Computed values

(101̄2) TaTi₂C₂N surface (P6₃/mmc) / r²SCAN / surface formation energy: 2.70 J/m^2
(011̄3) Zr₂Tb₄N₅ surface (P3m1) / r²SCAN / surface formation energy: 1.28 J/m^2
(0001) BeNaSb surface (P6₃/mmc), different surface termination / r²SCAN+rVV10 (remark: may be polar) / surface formation energy: 0.92 J/m^2
(1 1 1̄) Ag₃As₂O₇ surface (P2₁/c) / r²SCAN / surface formation energy: 0.38 J/m^2
(101̄7) Hf₃BN surface (R3̄m) / r²SCAN / surface formation energy: 2.18 J/m^2
(1 0 5) OsW₆NbTa₂ surface (P4/mmm) / r²SCAN / surface formation energy: 3.21 J/m^2
(011̄8) BeZnTe₂ surface (R3m) / r²SCAN / surface formation energy: 0.35 J/m^2
Sr2GaMoO5N (Cc), (221) surface / r²SCAN / surface formation energy: 0.57 J/m^2